Computed values

Si(100)-(2×1) with one F on each dimer atom and adsorbed Cl2, coverage 0.85 per nm², intact / r²SCAN+rVV10 (remark: at best metastable, as a reacted form is lower in r2SCAN+rVV10) / slab deformation energy: 0.01 eV / ΔE_def of the adsorbate: 0.00 eV / interaction energy of the deformed adsorbate and surface: -0.23 eV / nonlocal correlation contribution to the adsorption energy (dispersion): -0.14 eV / ΔE_ZPE on adsorption: 0.02 eV / ω_max of the adsorbate (harmonic): 553 cm⁻¹
Si-C bond breaking by acid hydrolysis (H3O⁺, aqueous) in the Si(OH)3-CH3 cluster model of a low-dielectric-constant organosilicate, 3 further explicit waters, etchant at 1 mol/L, dissociative path / ωB97M-V/C-PCM//B3LYP-D4 (remark: this method missed its lab check; no saddle was found, so a constrained structure stands in for it; probably too high, as the hydronium must stay beside the bond) / ΔG(separated reactants → transition state 2) for forming the Si–O bond at 25 °C: 131.5 kJ/mol
pristine Ru(0001), Si atom (in Cl2Si; bonded to 2 Cl, and to 3 Ru of the surface) of reacted Si2Cl6 (split into ClSi (on Ru), 3 × Cl (on Ru) and Cl2Si (on Ru)), coverage 0.99 per nm² / r²SCAN ΔSCF on r²SCAN+rVV10 geometries (remark: its lab check passed, but had no case like this; other products may be lower) / EB(Si 2p3/2) (EF = 0, calibrated to one experimental line): 100.60 eV
tetragonal polymorph of ZrO2 (P42/nmc) with silicon replacing 6.25% of the host cations, clamped to the polar phase's (001) plane at +2% biaxial strain, in its own lowest orientation, one quasi-random Zr30Si2O64 cell / r²SCAN (remark: the same calculation in r2SCAN+rVV10 missed its lab check; the tetragonal cell is distorted, and is tetragonal only on average) / energy difference with respect to the film in the monoclinic phase: 30.1 meV per formula unit